DFT results

Crystal; Case; Method; Remark; Result
Nb3Te(100) on Sr3P4(010); -; r²SCAN+rVV10 with HSE06 band edges; this method failed a lab check: a barrier's change between two metals on one substrate; "electron barrier 0.36 eV; hole barrier 1.14 eV"
In_Si at the TiSi(111)/Si(001) interface; 1.12×10¹⁴ per cm²; HSE06 hybrid DFT; "a nearly equal site gives another shift; the reference site may not be converged; an idealized interface; the same calculation in r2SCAN failed its lab check"; "segregation energy (from the interior of Si) -1.30 eV; segregation energy (from the interior of TiSi) -1.97 eV; partition energy (inside TiSi less inside Si) 0.67 eV"
YSi/AlAs(001); -; r²SCAN with HSE06 band edges; "this method failed a lab check: a barrier's change between two contacts on one III–V crystal; this method failed a lab check: a barrier's change between two nitrides or other such compounds on Si or Ge"; "electron barrier -0.09 eV; hole barrier 2.08 eV"
La0.5Y0.5ScO3/Sr0.5Pb0.5TiO3 on Sr0.5Pb0.5TiO3(001); -; a dielectric-dependent hybrid + spin-orbit coupling; this method failed a lab check: barrier for electrons; electron barrier from the first layer into the second -2.811 eV
P63/mmc La(0001) on P42/mnm MnF2(100); -; r²SCAN+rVV10; -; "shortest distance across 2.41 Å; interface dipole -0.59 eV"
I4/mmm Gd2BiO2(001) on P63/mmc MoS2(0001); -; r²SCAN+rVV10; -; "shortest distance across 2.78 Å; interface dipole -0.81 eV"
P41212 Ti5Si4(001) on Cmcm SnSe(010); -; r²SCAN+rVV10; -; "shortest distance across 2.51 Å; interface dipole -0.31 eV"
Ca3GeO(001) on RuSb2(110); -; r²SCAN+rVV10 with HSE06 band edges; -; "valence offset (film less substrate) 0.94 eV; conduction offset (film less substrate) 1.02 eV"